First-principles data

r2SCAN+SOC gives orthorhombic cesium strontium iodide (CsSrI3) (Cmcm) a SOC-corrected r2SCAN band gap of 3.93 eV.

DFT-r2SCAN predicts that hexagonal RuTi6As2 (P-62m) has an interband imaginary permittivity ε″ at 0.5 eV of 84, an interband imaginary permittivity ε″ at 0.75 eV of 52, an interband imaginary permittivity ε″ at 1 eV of 39, an interband imaginary permittivity ε″ at 1.25 eV of 37, an interband imaginary permittivity ε″ at 1.5 eV of 32 and an interband imaginary permittivity ε″ at 2 eV of 23.